Simulation summary

formula, space group, theory, B0 [GPa]
tetragonal Ca2Er2Mg3, "I4/mmm, no. 139", DFT-PBE, 31
tetragonal Ti3Ni2Al11, "I4/mmm, no. 139", DFT-r2SCAN, 124
tetragonal TiFeBe2Ge, "I4/mmm, no. 139", DFT-r2SCAN, 141
Gd2MoRu3, P63/mmc, DFT-r2SCAN, 160
β-Sr2GeN2, -, r²SCAN+rVV10, 71
hexagonal Ti2WB6, "P6/mmm, no. 191", DFT-r2SCAN, 292
orthorhombic NaMn23O48, "Cmmm, no. 65", r²SCAN+U, 229
hexagonal Eu2ZnSi3, "P6/mmm, no. 191", DFT-r2SCAN, 68